- CdIn5Al2Sb8 (P-4, tetragonal), dopant pair: middle: r2SCAN+rVV10+SOC (remark: doubtful: it includes the strain energy of another functional's geometry) defect–defect interaction energy (negative if attractive) 0.194 eV
- Ga13Si2Al5B5As25 (P1, triclinic), closely spaced dopants: SevenNet-l3i5+D3(BJ) (machine-learned potential) defect–defect interaction energy (negative if attractive) 0.071 eV
- Zr6S3Se8Cl, sheet, close pair: DFT-r2SCAN (remark: doubtful) defect–defect interaction energy (negative if attractive) 0.210 eV
- In9Ga3SbSe11 (P-62m, hexagonal), dopant pair: middle: vdW-DF2 (remark: doubtful: it includes the strain energy of another functional's geometry) defect–defect interaction energy (negative if attractive) -0.228 eV